Simulation summary

Calculations on the reaction Co* + MoF6(g) → [1 Mo in Co's place, with 4 F adsorbed]* + CoF2(g) at a top Co atom (originally bonded to 5 O) on bare CoO(100) (1.42 nm² cell) with r²SCAN+rVV10 (remark: not checked against measurements; the new atom lies far from the old one's site) yield a ΔE_conv of -0.85 eV. With ωB97M-V//r²SCAN+rVV10, we obtain for the reaction Al* + GeCl4(g) → [1 Ge in Al's place, with 1 Cl adsorbed]* + AlCl3(g) at a top Al atom (originally bonded to 3 O) on clean α-Al₂O₃(0001) surface (1.37 nm² surface cell) (remark: not checked against measurements) a ΔE_conv of -0.40 eV.